Simulation summary

crystal; symmetry; theory; remark; alloy formation enthalpy from the R3c parent compounds BiRuO3 and BiFeO3 [meV atom⁻¹]
Bi2FeRuO6; R3, No. 146; DFT (PBEsol); doubtful: the cell and its end members may not have kept one structure; -2.210